Computed values

[GGA-PBEsol] Co5Ni (P2/m, #10): volume = 10.4 Å³ per atom
[DFT-LDA] In4AlAsP4 (Cm, #8), neutral point defect Al_{In} (site 3 of 4), relative to the pure elements, supercell of 30 atoms (remark: doubtful: it includes the strain energy of another functional's geometry): formation energy E_f = -0.50 eV